Computed values

According to DFT-LDA, Pd2RbCs3Te3Se (P1) (remark: doubtful: it includes the strain energy of another functional's geometry) has an energy of mixing from Cs3RbPd2Te4 and Cs3RbPd2Se4 in the C2 structure of 7.611 meV/atom. At the DFT-LDA level, Pd2RbCs3Te2Se2 (P1) (remark: doubtful: it includes the strain energy of another functional's geometry) shows an energy of mixing from Cs3RbPd2Te4 and Cs3RbPd2Se4 in the C2 structure of 13.47 meV/atom.